Calculated properties

Co (cobalt) in P6<sub>3</sub>/mmc, hexagonal, (10-10) face, unreconstructed, terrace termination with the short first interlayer spacing by RPBE on rescaled PBEsol geometries (remark: not checked against measurements) → work function 4.51 eV [observed: Co (phase not stated): work function = 5 eV (typical literature value)]